DFT results

Compound  Case  Functional  Remark  Result
amorphous SiO$_{2}$ with 4.1×10¹⁴ OH/cm²  MoOCl4 adsorbed on a full inhibitor layer of trimethoxy(propyl)silane (bound by Si(nPr)(OMe)3 + H* → SiC5H13O2* + CH4O; 2.8 per nm²), 1.45 nm² cell  HSE06-D3(BJ)//r2SCAN+rVV10  not checked against measurements; one patch of a glass that a learned potential made; the slab has a lower form  ΔE$_{ads}$ for the molecularly adsorbed state (negative = stable) -0.62 eV
gas-phase reaction AlHI2 → AlHI + I  -  a collision-limit estimate on ωB97M-V//PBE0-D3(BJ) with Lindemann falloff  not checked against measurements  log k upper limit (base 10, k in s⁻¹) at 300 °C and 100 Pa N$_{2}$ -17.5
wurtzite Al0.75Sc0.25N with La on 16.7% of the cation sites  (0001) film at +3% biaxial strain, one quasi-random Al28Sc12La8N48 cell  r2SCAN+rVV10  -  volume per cation site 26.09 Å^3; unit-cell c/a ratio 1.449; average internal parameter u 0.4082; (σ$_{xx}$ + σ$_{yy}$)/2 with z along the plane normal, tensile positive 5.3 GPa
amorphous In-Ga-Zn oxide (In:Ga:Zn = 2:1:2)  Ga atom (neighbours O at 1.82, 1.87, 1.91 and 1.96 Å; nearest metal Zn at 2.85 Å; 2.78 Å from the defect) at an O vacancy (charge +2; the missing O was bonded to 1 In and 2 Ga; nearest metals Ga at 2.6 Å, In at 2.7 Å, Ga at 2.8 Å, Zn at 3.3 Å and Ga at 3.3 Å)  HSE06 on r2SCAN geometries  such values missed their lab check; a learned potential made the glass  ⁷¹Ga C_Q 36.4 MHz; EFG tensor asymmetry 0.61
interstitial H near the interface of SiO2 on Si0.75Ge0.25(001) strained to Si  6.8 Å into the Si0.75Ge0.25 from interface 2, bonded to 1 Ge + 1 Si at charge +1, bonded to 1 Si at charge -1, Fermi level at the VBM of Si0.75Ge0.25, against H2 molecules  r2SCAN  one site in one model; not checked against measurements  formation energy for a defect charge of +1 1.28 eV; formation energy for a defect charge of 0 1.76 eV
amorphous Ta$_{2}$O$_{5}$ with 4.7×10¹⁴ OH/cm²  reaction O-H* + Hf(MeCp)2Me(OMe) → O-Hf(MeCp)2Me* + MeOH (Hf(MeCp)2Me(OMe) = methoxo(methyl)bis(methylcyclopentadienyl)hafnium), 1.27 nm² cell  r2SCAN+rVV10  one patch of a glass that a learned potential made; the slab has a lower form  d$_{TS}$(H–O) of the bond formed in the reaction 1.05 Å; d$_{TS}$(Hf–O) of the bond formed in the reaction 2.91 Å; d$_{TS}$(O–H) of the bond cleaved in the reaction 1.39 Å; lower bound on the magnitude of the imaginary vibrational frequency at the transition state 56 cm^-1
the reaction I2* → 2 I* on Si-terminated NbSi2(10-12)  -  optB88-vdW//rev-vdW-DF2  not checked against measurements  energy of reaction with all species adsorbed separately -2.58 eV
NF$_{3}$ adsorbed on the clean Ru(0001) surface  coverage 0.99 per nm², intact  r2SCAN+rVV10  this method missed its lab check; at best metastable, as a reacted form is lower in r2SCAN+rVV10  electronic adsorption energy ΔE$_{ads}$, exothermic negative -0.63 eV
Ge(100)-(2×1) surface made up of H–Ge–Ge–OH dimers with all OH groups on one side of the row  band of the N-C stretch of CH3 bonded to N (mixed with the skeletal bend at Hf bonded to three N and O; N-C stretch of CH2 bonded to C and N; the higher in wavenumber of 2 such; 3 modes per cell) at the reacting site after the step O-H* + Hf(NEtMe)4 → O-Hf(NEtMe)3* + HNEtMe, 1.3 nm² cell  PBEsol  not checked against measurements; the product may have lower forms  IR intensity per cell with the field normal to the surface 34 km/mol
the reaction Ta((CH3)3CN)(N(CH3)2)2(NH2)* + H* → Ta((CH3)3CN)(N(CH3)2)(NH2)* + HN(CH3)2* on N-terminated ε-TaN(10-11)  -  harmonic transition-state theory on rev-vdW-DF2  this method missed its lab check on barriers  log10(k$_{rev}$/s⁻¹) at 300 °C, per site at unit coverages -4.6
aqueous conversion of [Cu(NH2OH)2(H2O)]⁺ (T-shaped, singlet, ligand bound by 2 amine N, protonated at O on N ×2) to [Cu(NH2OH)2(H2O)2]⁺ (seesaw, singlet, ligand bound by 2 amine N, protonated at O on N ×2)  balanced by liquid water; ligand, in any protonation state: hydroxylamine  PBE0-D3(BJ)/SMD//B3LYP-D4 with no outer waters  not checked against measurements  ΔG°(25 °C) 21.1 kJ mol⁻¹
hydrogenated amorphous silicon (a-Si:H) containing 10% hydrogen (H$_{12}$Si$_{108}$ supercell)  reaction Si-Si + H2O → Si-OH + H-Si of one molecule with one Si-Si bond, at one 2.34 Å bond picked as typical, with the attacked Si bonded to 4 Si, and the leaving Si to 4 Si at angles of 106°, 106° and 109° to the bond  PBE0-D3(BJ) on r2SCAN+rVV10 geometries  barely checked against measurements; a learned potential made the glass; other bonds change too; probably about 0.2 eV too low, to judge by coupled cluster on molecules; the highest of 2 saddles; a higher saddle may lie on the way  E$_{a}$ (from the molecule's lowest state next to the bond) 1.08 eV
MoF$_{6}$/m-HfO$_{2}$($\bar{1}$11) (clean surface)  coverage 0.76 per nm², intact  rev-vdW-DF2//r2SCAN+rVV10  not checked against measurements; at best metastable, as a reacted form is lower in r2SCAN+rVV10  electronic adsorption energy ΔE$_{ads}$, exothermic negative -2.10 eV
MgO:Be (rock salt, 2 Be_Mg in 16 f.u.)  one quasi-random cell, (111) film clamped to the lattice of NbN, space group P1, pseudocubic axes a ≤ b ≤ c  r2SCAN+rVV10  this method missed its lab check; r2SCAN+rVV10 missed a lab check of how strain shifts anatase's soft mode  frequency of the soft mode polarized along a 389 cm^-1; polar soft-mode frequency ω$_{SM}$ along b 368 cm^-1; ω$_{soft}$ (E ∥ c) 302 cm^-1; soft-mode share of the a-axis lattice permittivity 0.07; soft-mode fraction of the ionic dielectric constant along b 0.09; fraction of the c-axis ionic permittivity due to the soft mode 0.13
an SnS-type monolayer of GeSe  at +2% biaxial strain, uniform polarization reversal at fixed lattice, at the transition state  r2SCAN+rVV10  not checked against measurements  distance from 5-fold coordinated germanium to the nearest selenium atom 2.47 Å; maximum Ge–Se bond length for Ge with coordination number 5 3.49 Å
HfO$_{2}$:Sc (Pca2₁, 12.5% cation-site substitution, 3.12% of O sites vacant for charge balance)  stress-free, one quasi-random Hf28Sc4O62 cell, lowest unconstrained path found for polarization reversal in 32 formula units  r2SCAN+rVV10  not checked against measurements  polarisation switching barrier 36.5 meV per formula unit
gaseous ScMe2(OH)⁻  doublet, anion of: hydroxodimethylscandium  ωB97X-D3(BJ)  -  Sc–C distance (center to ligand) 2.251 Å; d(Sc–O) 1.926 Å; ∠C–Sc–C 108 °; θ(C–Sc–O) 113 °
K + In system (two neutral atoms in free space)  lowest electronic state found, head-on collision, by centre-of-mass energy  scalar-relativistic CCSD(T)  not checked against measurements  classical turning point at 1 eV 2.444 Å; classical turning point at 3 eV 2.134 Å; classical turning point at 10 eV 1.763 Å; classical turning point at 30 eV 1.438 Å; classical turning point at 100 eV 1.103 Å; classical turning point at 300 eV 0.832 Å
aqueous equilibrium [CoF5(H2O)]²⁻ ⇌ [CoF5(OH)]³⁻ + H⁺  -  ωB97M-V/SMD//B3LYP-D4 with no outer waters and a literature proton hydration energy  this method missed its lab check; the method's mean absolute error on like measurements is 4.1 log units; a species may have a lower form  acid dissociation exponent at 25 °C 14.1; ΔG°_rxn(25 °C) 80.4 kJ mol⁻¹
orthorhombic Pca2₁ HfO$_{2}$ with Si on 6.25% of cation sites, the dopants ordered in consecutive neighbouring cation planes perpendicular to the polar phase's b axis  stress-free, Hf30Si2O64 cell  r2SCAN+rVV10  -  average QTAIM atomic charge of Si 3.29 e; average QTAIM atomic charge of Hf 2.73 e; average QTAIM atomic charge of O -1.38 e
amorphous InGaZnO4 of low density (4.75 g/cm³)  In atom (bonded to 5 O at 2.08 to 2.26 Å), defect-free, quenched sample 7  r2SCAN  such values missed their lab check, which had only other elements; a learned potential made the glass  ¹¹⁵In nuclear quadrupole coupling constant (C_Q) 216 MHz; EFG tensor asymmetry 0.73
Si• with Ge, O and Si back bonds near the interface of HfO$_{2}$/SiO$_{2}$ on Si$_{0.75}$Ge$_{0.25}$(001) coherently strained to Si  0.6 Å into the Si0.75Ge0.25 from interface 1, the upper (001) face of Si0.75Ge0.25 against SiO2, total charge 0, reaction: Si• + NH3 → Si-NH2 + H  LC-ωPBE  one path at one site in one model; the bonds that change differ from those named; the released atom ends up bonded, not free; the products have a lower arrangement; not checked against measurements  final-state energy relative to the isolated neutral dangling bond and gas-phase NH$_{3}$ 0.35 eV
wet-etch step in which aqueous HF$_{2}$⁻ breaks the Si-Sn bond of the SiGeSn cluster model Si(OH)$_{3}$-SnH$_{3}$  3 further explicit waters, etchant at 1 mol/L, associative path  ωB97M-V/SMD//B3LYP-D4  this method missed its lab check  contribution of the gas-phase electronic energy to Δ‡G at T = 25 °C -110.8 kJ mol⁻¹; implicit solvation contribution to the free energy barrier at 25 °C 79.2 kJ mol⁻¹; zero-point correction to the Gibbs free energy barrier at 25 °C 14.0 kJ mol⁻¹; thermal enthalpy contribution to the Gibbs free energy of activation at 25 °C -2.1 kJ mol⁻¹; entropic contribution (−TΔS‡) to the Gibbs free energy of activation at 25 °C 58.4 kJ mol⁻¹
H adatom on Rh(211) precovered with 15.0 H atoms per nm²  1.07 nm² cell  optB88-vdW//rev-vdW-DF2  the same calculation in rev-vdW-DF2 missed its lab check on clean surfaces  formation energy referenced to gas-phase H$_{2}$ -0.29 eV; shift in adsorption energy vs. the clean surface (positive if weaker) 0.23 eV
elementary step CHCHCHC* + * → CHCHC* + CH* on Ir(111)  -  harmonic transition-state theory on RPBE//rev-vdW-DF2  -  log10 k$_{fwd}$ (s⁻¹) at 200 °C 3.9; log10 k$_{fwd}$ (s⁻¹) at 300 °C 5.6; log10 k$_{fwd}$ (s⁻¹) at 400 °C 6.7; log10(k$_{rev}$/s⁻¹) at 300 °C, per site at unit coverages 3.2
gaseous Pd(PF3)  name: (trifluorophosphine)palladium  PBE0-D3(BJ)//ωB97X-D3(BJ)  not checked against measurements  VIE 8.77 eV; adiabatic ionization potential 8.43 eV; vertical EA 0.61 eV; adiabatic electron affinity 0.72 eV; VDE (anion) 0.80 eV
gas-phase dissociation GeH(NMe2)2⁺ → GeH(NMe2)⁺ + NMe2  -  ωB97M-V//ωB97X-D3(BJ)  not checked against measurements  dissociation energy D_0 3.68 eV
amorphous In-Zn oxide (In:Zn = 1:1)  O atom (bonded to 1 In and 3 Zn; 3.34 Å from the defect) at an O vacancy (charge 0; the missing O was bonded to 1 In and 3 Zn; nearest metals Zn at 1.4 Å, Zn at 1.8 Å, Zn at 1.9 Å, In at 2.3 Å and Zn at 3.0 Å)  r2SCAN  not checked against measurements; a learned potential made the glass; with the core hole its sign may differ  initial-state contribution to the O 1s binding energy shift from the average over O atoms in the defect-free film -0.18 eV; ΔE$_{B}$(O 1s, initial state) with respect to the same site in the defect-free cell -0.02 eV
amorphous Si$_{3}$N$_{4}$ film surface with NH$_{2}$ and NH site densities of 4.3 and 4.3 nm⁻², respectively  reaction NMe3 → C3H9N* (in which the surface's N-Si bond parts; NMe3 = trimethylamine), 1.16 nm² cell  r2SCAN+rVV10  its edge-sharing tetrahedra may be unusually reactive; one patch of a glass that a learned potential made; other bonds change too; the slab has a lower form  newly formed N-Si bond length in the product 1.97 Å
ZrCl$_{4}$ on the bare p(2×2)-reconstructed Si(100) surface with buckled dimers  coverage 0.85 per nm², reacted: split into ZrCl2 (on Si) and 2 × Cl (on Si), 2 Zr-Cl bonds opened  ωB97M-V//r2SCAN+rVV10  the same calculation in r2SCAN+rVV10 missed its lab check; other products may be lower  reactive chemisorption energy, gas-phase reference (negative = exothermic) -2.67 eV
amorphous Al2O3 between Mo(110) electrodes  O atom (bonded to 3 Al at 1.83 to 1.91 Å and 1 Mo at 2.23 Å; 2.2 Å into the amorphous Al2O3 from the electrode's outer plane) in a stack  r2SCAN ΔSCF  atoms' shifts narrowly missed their lab check; one small model of the interface; the stack has a lower, rebuilt form; the shift's zero is unsure by a few tenths of an eV  O 1s BE shift (reference: mean peak position in amorphous Al$_{2}$O$_{3}$, 3–5.5 Å from the metal) -0.14 eV
a-SiCN:H (39 at.% H, Si$_{36}$N$_{22}$C$_{28}$H$_{54}$)  reaction Si-C + H2 → Si-H + H-C of one molecule with one Si-C bond, at one 1.89 Å bond picked as typical, with the attacked Si bonded to 1 N and 3 C, and the leaving C to 4 Si at angles of 89°, 104° and 132° to the bond  rev-vdW-DF2 on r2SCAN+rVV10 geometries  not checked against measurements; the glass is a bond-switching model  E(pre-reaction complex) − E(empty glass) − E(free molecule) 0.11 eV